With HSE06+SOC, we obtain for orthorhombic Ga2Ru [Fddd] an intrinsic thermopower at 600 K of 372 μV K⁻¹ and an intrinsic thermopower at 900 K of 251 μV K⁻¹.
With r2SCAN+rVV10, we obtain for orthorhombic Bi2CaBa2 [Cmc2_1] an rms displacement of Ba along the a axis at 298 K of 0.125 angstrom, an rms vibrational amplitude of Ba in the b direction at 298 K of 0.140 angstrom, a 298 K rms displacement ⟨u_c²⟩^(1/2) of barium atoms of 0.150 angstrom, an rms displacement of Ca along the a axis at 298 K of 0.114 angstrom, an rms vibrational amplitude of Ca in the b direction at 298 K of 0.124 angstrom and a 298 K rms displacement ⟨u_c²⟩^(1/2) of calcium atoms of 0.139 angstrom.
With HSE06, we obtain for the F 1s core level of BaZnF4 [Cmc21] a binding energy with respect to the top of the valence band of 679.67 eV.
Calculations on orthorhombic InSe2O5F [C222_1] with r2SCAN (remark: without LO-TO splitting) yield a top zone-centre optical mode of 899 1/cm.
With r2SCAN and r2SCAN+rVV10, we obtain for monoclinic AsS2 [C2] (remark: signs depend on the cell's orientation) a r22 Pockels coefficient of 14.1 pm/V, a r12 Pockels coefficient of 0.85 pm/V, a r43 Pockels coefficient of 0.58 pm/V, a r61 Pockels coefficient of 0.54 pm/V, a r41 Pockels coefficient of 0.51 pm/V and a r52 Pockels coefficient of 0.48 pm/V.
Calculations on hole transport in orthorhombic AgCa2Si3 [Fmmm] with r2SCAN+SOC (remark: The undoped crystal's own electrons and holes change the coefficient by 10 μV/K or more up to 10²¹ per cm³ at 300 K, up to 10²¹ at 600 K and up to 10²¹ at 900 K, and the second set's often at heavier doping and lower temperature too. Those values, of which some even have their sign reversed, hang on the overlap, and on giving electrons and holes the same relaxation time. r2SCAN can close a real gap. HSE06 gives these bands no gap) yield a Seebeck coefficient (1e+18 cm⁻³ doping, 900 K) of -16 μV K⁻¹, a Seebeck coefficient (1e+19 cm⁻³ doping, 900 K) of -16 μV K⁻¹, a Seebeck coefficient (1e+20 cm⁻³ doping, 900 K) of -14 μV K⁻¹ and a Seebeck coefficient (1e+21 cm⁻³ doping, 900 K) of 4 μV K⁻¹.
With r2SCAN, we obtain for monoclinic Zn2BO4H [P2_1] a powder SHG coefficient of 0.87 pm/V, a d_max for E(2ω) ∥ E(ω) of 1.55 pm/V and a Miller's delta of 0.172 pm/V.
With r2SCAN, we obtain for trigonal MgCO3 (magnesium carbonate) [P321] a centroid of the Mg-projected phonon DOS of 301 1/cm, a centroid of the C-projected phonon DOS of 1036 1/cm and a centroid of the O-projected phonon DOS of 545 1/cm.